First-principles data

HSE06-D3(BJ)//r2SCAN+rVV10 predicts that the reaction [C6H6N]* + GaCl3 → Cl* + [C6H6N]GaCl2 at a full inhibitor layer of aniline (bound by aniline + OH* → C6H6N* + H2O; 4.2 per nm²) on amorphous HfO₂ with 6.7×10¹⁴ OH/cm² (1.19 nm² periodic slab model) (remark: not checked against measurements; in the adsorbed product the ligand only bridges to the surface; one patch of a glass that a learned potential made) has a reaction energy with the products still adsorbed, referenced to the separated reactants of -1.36 eV.